{"compound": "alpha-As2Te3", "space_group": "#12", "method": "PBEsol+D3", "remark": "doubtful", "hole conductivity effective mass (directional harmonic mean) [mₑ]": 0.148, "experiment": "hole mass = 0.5 m_e"}
{"compound": "Cd3BeS2Te2", "space_group": "#6", "method": "DFT-PBEsol", "hole conductivity effective mass (directional harmonic mean) [mₑ]": 0.226}
{"compound": "ZnAl2Se4", "space_group": "#166", "system": "(0001) plane strained biaxially by +3%, remaining dimensions unchanged", "method": "r2SCAN+D3(BJ)", "hole conductivity effective mass (directional harmonic mean) [mₑ]": 0.772, "energy difference ΔE with respect to the unstrained lattice [meV/atom]": 17.31, "average in-plane stress (σ_xx + σ_yy)/2 (tensile > 0) [GPa]": 3.812}
{"compound": "C4H10N4S2", "space_group": "#2", "system": "at a pressure of 4 GPa", "method": "rVV10", "remark": "doubtful", "hole conductivity effective mass (directional harmonic mean) [mₑ]": 1.951}
{"compound": "Li2BrI", "space_group": "P4/mmm", "method": "hybrid DFT (HSE06)", "remark": "doubtful", "hole conductivity effective mass (directional harmonic mean) [mₑ]": 0.638}
{"compound": "HfTiFe3Sb2", "space_group": "P1", "method": "DFT-PBEsol", "hole conductivity effective mass (directional harmonic mean) [mₑ]": 0.779, "energy relative to the R3m ordering [meV/atom]": 20.34}
{"compound": "Na5AuCl4", "space_group": "#12", "method": "WC", "remark": "doubtful", "hole conductivity effective mass (directional harmonic mean) [mₑ]": 0.981}
{"compound": "Pb2BiTaO6", "space_group": "#12", "method": "rev-vdW-DF2", "hole conductivity effective mass (directional harmonic mean) [mₑ]": 0.512}
{"compound": "C2H7N3O2", "space_group": "#2", "method": "r2SCAN+rVV10", "remark": "doubtful", "hole conductivity effective mass (directional harmonic mean) [mₑ]": 3.416}
{"compound": "CdBe7S5Se3", "space_group": "#156", "method": "DFT-PBEsol", "hole conductivity effective mass (directional harmonic mean) [mₑ]": 0.665, "median photon energy hν for optical transitions [eV]": 6.631}
{"compound": "C6H6O7", "space_group": "#19", "system": "at a pressure of 1.5 GPa", "method": "r2SCAN+D3(BJ)", "remark": "doubtful", "hole conductivity effective mass (directional harmonic mean) [mₑ]": 7.857}
{"compound": "ZrSn2S6", "space_group": "#163", "method": "r2SCAN+D3(BJ)", "hole conductivity effective mass (directional harmonic mean) [mₑ]": 0.733, "total energy minus that of the P-31m configuration in which 67% of pairs are unlike [meV/atom]": -0.919}